Calculated properties

CuRh [Pm$\bar{3}$m] by HSE06 -> calculated bandgap 0.00 eV